Calculated properties

interstitial O in amorphous Ga-Zn-O with an Ga/Zn atomic ratio of 5/1, at a site where it rests at charge 0 as a peroxide ion, with O bonded to Ga at 1.90 Å, Ga at 2.23 Å, Zn at 2.36 Å, and O bonded to Ga at 1.96 Å, Ga at 2.08 Å, Fermi level at the conduction band minimum, against ½O2; HSE06 (relaxed in HSE06) (remark: a learned potential made the glass; not checked against measurements, and a related check on crystals missed; one site in one model); formation energy of the defect in the 0 charge state 1.23 eV; formation energy of the defect in the -1 charge state -0.24 eV; formation energy of the defect in the -2 charge state -2.43 eV
the aqueous cleavage of the Si-C bond of SiF3-CH2CH2SiH3 (a cluster model of SiC or SiCO) by water, 3 further explicit waters, in pure water, associative path; ωB97M-V/C-PCM//B3LYP-D4 (remark: this method missed its lab check); relative Gibbs energy of the pre-reactive complex (25 °C, separated reactants as zero) 31.6 kJ/mol; G(TS1) − ΣG(isolated reactants) at 25 °C (Si–O bond formation and 2 H transfers) 74.8 kJ/mol; G(adduct intermediate) − G(separated reactants) at 25 °C 45.1 kJ/mol; free energy of the second transition state (Si–C bond breaking, 3 hydrogen transfers) with respect to the isolated reactants at 25 °C 155.0 kJ/mol; G_rel of the product complex (25 °C, reference: infinitely separated reactants) -46.4 kJ/mol
Sc-doped polar orthorhombic (Pca2_1) Hf0.5Zr0.5O2 with Sc on 6.25% of cation sites, compensating vacancies on 1.56% and uncompensated vacancies on 3.12% of the O sites, at zero stress, single quasirandom Hf15Zr15Sc2O61 supercell without domain walls, tensor axes: 1 long axis, 3 along P (P = 0 in fluorite); HSE (remark: not checked against measurements); piezoelectric tensor component e33 -1.41 C/m²; piezoelectric tensor component e31 -1.57 C/m²; piezoelectric tensor component e32 -1.37 C/m²; piezoelectric tensor component e15 -0.26 C/m²; piezoelectric tensor component e24 0.54 C/m²
rock-salt Al0.75Sc0.25N with 12.5% of the cations replaced by Be and 4.17% of the N atoms removed for charge neutrality, σ = 0, single SQS configuration, Al30Sc12Be6N46; r²SCAN+rVV10 (remark: the same calculation in HSE06 missed its lab check); calculated band gap (counting any defect levels) 2.13 eV
amorphous oxide with a metal composition of In:Ga:Zn = 3:1:2, O atom (of a hydroxyl; neighbours Zn at 1.94 Å (which has 4 O), Zn at 2.11 Å (4 O), In at 2.30 Å (6 O); H at 0.975 Å; 0.98 Å from the defect) at interstitial H (charge +1; as a hydroxyl; nearest metals Zn at 2.3 Å, Zn at 2.5 Å, Zn at 2.5 Å, In at 2.6 Å and In at 2.7 Å); LAK ΔSCF on r²SCAN geometries (remark: a learned potential made the glass; without the cell's charged background, about 0.2 eV higher per unit of positive charge); ΔBE(O 1s) relative to the O mean in the defect-free film 2.11 eV
SiO2(101) (α-cristobalite, single SiOH: 4.9 nm⁻²), C atom (in C13H17Hf; bonded to 3 H and Hf) of the adsorbed product of the step O-H* + Hf(MeCp)2Me(OMe) → O-Hf(MeCp)2Me* + MeOH, θ = 0.61 nm⁻²; r²SCAN on r²SCAN+rVV10 geometries (remark: the product may have lower forms); initial-state Bader charge of C (no core hole) -0.44 e; atoms-in-molecules (AIM) charge on C with the core vacancy present and its charge counted -1.22 e; extra electrons in the adsorbate's Bader volumes with the core hole relative to the ground state (overestimate of charge transfer) 0.09
amorphous HfO2 with 6.7 OH/nm², dimethylbis(methylcyclopentadienyl)hafnium adsorbed on a full inhibitor layer of butanethiol (bound by BuSH + OH* → C4H9S* + H2O; 3.3 per nm²), less one molecule per cell,, 1.19 nm² slab cell, gas phase at 10 Pa; transition-state theory on optB88-vdW//r²SCAN+rVV10 (remark: not checked against measurements; one patch of a glass that a learned potential made; with estimated vibrations); log10 θ_eq of the intact molecule at 250 °C, neglecting reactions -4.1
a-Si3N4 slab terminated by NH2 (4.3 nm⁻²) and NH (4.3 nm⁻²), reaction [C5H7O2]* + RuCpEt(CO)2 → [C5H7O2]Ru(C5H5)Et(CO)* + CO (RuCpEt(CO)2 = dicarbonyl(cyclopentadienyl)(ethyl)ruthenium) at a full inhibitor layer of acetylacetone (enol) (bound by Hacac + NH2* → C5H7O2* + NH3; 3.4 per nm²), less one molecule per cell,, 1.16 nm² surface unit cell; r²SCAN+rVV10 (remark: an unconfirmed saddle; one patch of a glass that a learned potential made; the slab has a lower form); Bader partial charge on the reacting O atom in the transition-state structure -1.18 e; Bader partial charge on the reacting Ru atom in the transition-state structure 0.83 e; Bader partial charge on the reacting C atom in the transition-state structure 1.11 e
α-aluminum(III) oxide, iridium-on-aluminum substitution (Ir_Al), minimum-energy configuration at every charge state; DD-r²SCAN (remark: not checked against measurements); charge-state transition level (+2/+1) referenced to the VBM 1.90 eV; d(E_T − E_V)/dp, +2/+1 level -7 meV/GPa; pressure coefficient of E_C − ε(+2/+1) 58 meV/GPa
Ir self-diffusion along the Σ3 (111)[1-10] symmetric tilt grain boundary in fcc Ir; GGA-PBEsol (remark: the same calculation in r2SCAN missed its lab check); Q along [1-10] (formation + migration) 3.96 eV; Q along [11-2] (formation + migration) 3.96 eV; activation energy difference relative to bulk diffusion, along the easiest direction -0.74 eV
a-InGaZnO4 model prepared by cooling at 270 K/ps, O atom (bonded to 1 Ga and 2 Zn; 3.07 Å from the defect) at interstitial H (charge +1; as a hydroxyl; nearest metals Zn at 2.6 Å, Ga at 2.7 Å, In at 2.7 Å, Zn at 2.7 Å and Zn at 2.8 Å); r²SCAN (remark: not checked against measurements; a learned potential made the glass; without the cell's charged background, about 0.2 eV higher per unit of positive charge; with the core hole its sign may differ); initial-state O 1s core-level binding energy shift relative to the O average in the defect-free film -0.49 eV; initial-state O 1s core-level binding energy shift relative to the same atom in the defect-free structure -0.08 eV
clean Si(001)-2×1, neutral Sn atom on Si's site, 2.36 nm² cell; rev-vdW-DF2//r²SCAN+rVV10 (remark: r2SCAN+rVV10 missed its lab check); E_seg(9→6), negative = favourable -0.02 eV
hydroxylated (-111) surface of monoclinic ZrO2 with 4.5 bridging OH groups per nm², C atom (in C9H24N3Zr; bonded to 2 H, N and C; one of 3 alike) of the adsorbed product of the step O-H* + Zr(NEtMe)4 → O-Zr(NEtMe)3* + HNEtMe, θ = 0.75 nm⁻²; r²SCAN ΔSCF on r²SCAN+rVV10 geometries (remark: not checked against measurements; the product may have lower forms); core-level C 1s binding-energy shift (relative to C bonded to 2 H, N and C in gaseous Zr(NEtMe)4) -0.62 eV; initial-state part of the C 1s shift (relative to C bonded to 2 H, N and C in gaseous Zr(NEtMe)4) 0.46 eV; final-state (screening) part of the C 1s shift (relative to C bonded to 2 H, N and C in gaseous Zr(NEtMe)4) -1.08 eV
aqueous-phase reaction in which the HO2⁻ anion oxidizes the Si-H bond of a SiH2(SiH3)-H cluster used to model silicon, stepwise oxidation mechanism, 3 additional explicit waters, etchant concentration 1 mol/L; LC-ωPBE-D3(BJ)/SMD//B3LYP-D4 (remark: this method missed its lab check; the change with temperature is unreliable); decadic logarithm of the Eyring–Polanyi rate per bond in s⁻¹ at 80 °C with etchant at 1 mol dm⁻³ -4.1
bare Ru(0001) slab, reaction HfCp(NMe2)3 → C11H22HfN3* + H* (by C-H scission; HfCp(NMe2)3 = (cyclopentadienyl)tris(dimethylamido)hafnium) at a full inhibitor layer of benzenethiol (bound by PhSH → C6H5* + S* + ½ H2; 1.9 per nm²), 1.57 nm² surface unit cell; r²SCAN+rVV10 (remark: not checked against measurements; a product has no bond to the surface, and might desorb; the inhibitors move aside, over an unknown barrier); ΔE_rxn (separated reactants → adsorbed products) 0.37 eV
H2(ads) → 2 H(ads) on Mo(110) with 6.2 preadsorbed Br atoms per nm², 1.12 nm² surface supercell; rev-vdW-DF2 (remark: this method missed its lab check on clean surfaces' barriers); energy barrier for the surface reaction from the adsorbed initial state 0.06 eV; reverse activation barrier from the separately adsorbed products 1.00 eV; E_TS − E(gas-phase reactant) -0.26 eV; change in transition-state energy from the clean surface, with both energies relative to the gas 0.08 eV